Simulation summary

an isolated Mn atom adsorbed at the B-type ledge of Cu(111) (triangular microfacet geometry) was studied in PBEsol, where its energy change on moving from the terrace to the foot of the step equals -0.757 eV.
Ir/Ir(111), single adatom at an A-type step with alternating Ir and Ag edge atoms was studied in PBEsol (remark: the adatom is metastable, as it's lower once it enters or rearranges the surface; the added element's arrangement is assumed), where its energy change on moving from the terrace to the foot of the step equals -1.205 eV.
Within PBEsol, a single Rh adatom at an A step (with a square microfacet), with Ti in every second site of its edge, of Rh(111) (remark: the added element's arrangement is assumed) is found to have an energy change on moving from the terrace to the foot of the step of -1.401 eV.
a homoepitaxial Mo adatom at a close-packed step of Mo(110), W solute atoms sitting in every other site of the step edge was studied in RPBE (remark: the added element's arrangement is assumed), where its energy change on moving from the terrace to the foot of the step equals -0.568 eV.
a single Ru adatom at an A step (with a square microfacet), with In in every third site of its edge, of Ru(0001) was studied in r²SCAN+rVV10 (remark: the adatom is metastable, as it's lower once it enters or rearranges the surface; the slab's magnetism may be an artefact; the added element's arrangement is assumed), where its energy change on moving from the terrace to the foot of the step equals -1.179 eV.
a single Cu adatom at a type-A step edge (square microfacet) of Pt(111) was studied in r²SCAN+rVV10 (remark: the slab's magnetism may be an artefact), where its energy change on moving from the terrace to the foot of the step equals -0.839 eV.